Calculations on a Mo atom (in C5MoO5; bonded to 5 C, and to O of the surface) of the adsorbed product of the step Mo(CO)6 → Mo(CO)5* + CO on low-cristobalite SiO₂ (101) facet terminated by single silanols at 4.9/nm² (coverage = 0.61/nm2) with PBEsol ΔSCF on r²SCAN+rVV10 geometries (remark: its lab check passed, but had no case like this; its calibration, in a metal, may not carry over; the product may have lower forms; less sure for a transition metal in a compound) yield a binding energy Eb of the molybdenum 3d5/2 level with respect to the vacuum level of the surface without adsorbates (calibrated to one measured line) of 233.79 eV.
With HISS, we obtain for Cl on O's site in amorphous InGaZnO4 of low density (5.53 g/cm³) (at an O site originally bonded to Ga at 1.85 Å, Zn at 1.93 Å, In at 2.14 Å) (remark: a learned potential made the glass; not checked against measurements; one site in one model; the ion has left its site, so it's more like an interstitial near a neutral vacancy; includes a lasting rearrangement of the glass) an E_CBM - E(−/+) of 0.04 eV.